| formula | case | functional | remark | enthalpy of mixing from the two-dimensional end members WMoTe4 and WMoSe4 of the same structure type [meV per atom] |
|---|---|---|---|---|
| Mo1 Se3 Te1 W1 | two-dimensional crystal | vdW-DF-cx | doubtful: it includes the strain energy of another functional's geometry | 9.939 |
| Mo1 Se1 Te3 W1 | two-dimensional crystal | PET-OMAD-S (machine-learned potential) | - | -17.19 |
| Mo2 Se1 Te7 W2 | two-dimensional crystal | PET-OMat-S (machine-learned potential) | - | -8.060 |